With r2SCAN, we obtain for a Ga atom (bonded to 4 O; 3.38 Å from the defect) at an O vacancy holding one H (charge +1; as H on metal; the missing O was bonded to 1 In, 1 Ga and 1 Zn; nearest metals In at 2.0 Å, Zn at 2.0 Å, Ga at 3.4 Å, In at 3.6 Å and Zn at 4.1 Å) in InGaZnO₄ in a low-density amorphous state at 4.75 g/cm³ (remark: not checked against measurements; a learned potential made the glass; without the cell's charged background, about 0.2 eV higher per unit of positive charge; with the core hole its sign may differ) an initial-state Ga 1s core-level shift (CLS) from the mean Ga binding energy in the defect-free film of -0.03 eV and an initial-state ΔBE(Ga 1s) vs. the same atom without the defect of 0.33 eV. With r2SCAN, we obtain for a Ga atom (bonded to 4 O; 3.69 Å from the defect) at an O vacancy holding one H (charge -1; as H on metal; the missing O was bonded to 3 Ga; nearest metals Ga at 1.1 Å, Ga at 1.6 Å, Ga at 2.5 Å, Ga at 3.1 Å and Ga at 3.4 Å) in amorphous Ga₂O₃ (remark: not checked against measurements; a learned potential made the glass; metals trap two of the electrons, and in HSE06 such forms are almost never as stable as charge +1; without the cell's charged background, about 0.2 eV higher per unit of positive charge; with the core hole its sign may differ) an initial-state Ga 1s core-level shift (CLS) from the mean Ga binding energy in the defect-free film of 0.21 eV and an initial-state ΔBE(Ga 1s) vs. the same atom without the defect of 0.02 eV.